| formula | symmetry | case | measured | theory | remark | calculated band gap E<sub>g</sub> [eV] |
|---|---|---|---|---|---|---|
| ordered Zr<sub>2</sub>Te<sub>2.5</sub>S<sub>0.5</sub> | C2/m, no. 12 | (010) in-plane biaxial strain of +1.5% | - | GGA-PBEsol | - | 0.00 |
| BaOCl | C2/m, no. 12 | - | - | sX-LDA | - | 3.33 |
| ZnHfF<sub>6</sub> | P-31c, no. 163 | - | - | HSE | - | 8.66 |
| YRu4Si6 | I-42m | - | - | vdW-DF-cx | - | 0.00 |
| Gd<sub>2</sub>Mn<sub>2</sub>O<sub>7</sub> | C2/m, no. 12 | under uniaxial strain of -2.4% in the [100] direction | - | PBEsol+DMFT | 4f levels left out | 0.00 |
| wurtzite-derived ZnSiN<sub>2</sub> | - | - | - | v2-sregTM | - | 3.44 |
| UPt<sub>4</sub>Ag | F-43m, no. 216 | - | - | PBEsol+SOC | - | 0.00 |
| Ir<sub>3</sub>Al<sub>3</sub>Si | R-3m, no. 166 | - | - | HISS | - | 0.00 |
| Nb<sub>5</sub>Si<sub>3</sub> | I4/mcm, no. 140 | at 4 GPa | Nb5Si3 (I4/mcm) at ambient pressure: band gap = 0 eV (metallic, no gap) | PBEsol+DMFT | - | 0.00 |
| Nb3ZrSi2Sn2 | P-6m2 | - | - | HSEsol | - | 0.00 |
| spinel Ni<sub>3</sub>S<sub>4</sub> | - | - | - | LAK | - | 0.00 |
| ordered Ba<sub>0.5</sub>Sr<sub>0.5</sub>Cl<sub>2</sub> | P4/mmm, no. 123 | (110) in-plane biaxial strain of +0.8% | - | PBE0 | - | 7.06 |
| ordered Sn<sub>0.5</sub>Si<sub>2.5</sub>N<sub>4</sub> | Pm, no. 6 | +6.75% shear, axes [010] and [001] | - | DD-RSH-CAM | doubtful: differences from other cells or methods may come from unequal k-meshes, smearings or other settings | 5.44 |
| C<sub>9</sub>H<sub>9</sub>NO<sub>2</sub> | P-1, no. 2 | (001) plane strained biaxially by +2.4%, remaining dimensions unchanged | - | DD-RSH-CAM | - | 5.83 |
| ordered In<sub>0.5</sub>Ga<sub>0.5</sub>As<sub>0.5</sub>Sb<sub>0.5</sub> | Pmmn, no. 59 | in the InAlAsSb lattice | - | HSE | - | 0.00 |
| Pb<sub>5</sub>GeO<sub>8</sub> | P-1, no. 2 | (001) in-plane biaxial strain of +1% | - | r2SCAN+rVV10 | - | 2.55 |
| CuCoSnSe<sub>4</sub> | Imma, no. 74 | in the CuCoSnS<sub>4</sub> lattice | - | PBEsol+DMFT | - | 0.00 |
| Cs<sub>2</sub>CrClBr<sub>5</sub> | I4mm, no. 107 | ferromagnetic (001) planes stacked antiferromagnetically | - | r²SCAN | - | 0.00 |
| ordered GaTe<sub>0.125</sub>Se<sub>0.5</sub>S<sub>0.375</sub> | P3m1, no. 156 | at 4 GPa | - | HSE06+D3 | - | 0.85 |
| Ti<sub>2</sub>VIr<sub>2</sub>CoAl<sub>2</sub> | P-4m2, no. 115 | 33% unlike-species pairs, P-4m2 ordering | - | r²SCAN | - | 0.00 |
| PtI2Br | C2/c | - | - | HSE | - | 1.06 |
| Fe<sub>3</sub>IrN | Pm-3m, no. 221 | - | - | r²SCAN | - | 0.00 |
| SnO | Pnma, no. 62 | in the PbO lattice | unstrained SnO (P4/nmm): band gap = 0.7 eV | sX-LDA | - | 1.63 |
| Tl<sub>2</sub>TaSCl<sub>5</sub> | I4mm, no. 107 | - | - | HSE | - | 3.23 |